Calculated properties

Calculations on H2 adsorbed on a full inhibitor layer of ethanol (bound by EtOH → C2H5O* + ½ H2; 5.9 per nm²) on bare molybdenum(110) (A = 1.54 nm² per cell) with rev-vdW-DF2//r2SCAN+rVV10 (remark: r2SCAN+rVV10 missed its lab check on layers' densities and losses; the reference surface relaxed to a lower form) yield an adsorption energy for molecular (undissociated) adsorption, negative if favorable of -0.05 eV. With RPBE//r2SCAN+rVV10, we obtain for H2O adsorbed on a full inhibitor layer of chlorotrimethylsilane (bound by SiMe3Cl → SiC3H9* + Cl*; 2.0 per nm²) on bare tungsten(110) (A = 1.48 nm² per cell) (remark: r2SCAN+rVV10 missed its lab check on layers' densities and losses; includes a rearrangement of the surface) an adsorption energy for molecular (undissociated) adsorption, negative if favorable of 0.09 eV. Calculations on (1,3-cyclohexadiene)(p-cymene)ruthenium adsorbed on a full inhibitor layer of bis(dimethylamino)dimethylsilane (bound by SiMe2(NMe2)2 + H* → SiC4H12N* + C2H7N; 2.1 per nm²) on amorphous SiO2 surface with an OH density of 4.1 nm⁻² (A = 1.45 nm² per cell) with rev-vdW-DF2//r2SCAN+rVV10 (remark: not checked against measurements; one patch of a glass that a learned potential made; the slab has a lower form) yield an adsorption energy for molecular (undissociated) adsorption, negative if favorable of -0.73 eV. Calculations on butanethiol adsorbed on Si0.5Ge0.5(100), with OH on each dimer's Si and H on its Ge, on alternate sides of the row (A = 1.22 nm² per cell) with ωB97M-V//r2SCAN+rVV10 (remark: not checked against measurements; one random arrangement of the alloy) yield an adsorption energy for molecular (undissociated) adsorption, negative if favorable of -0.66 eV.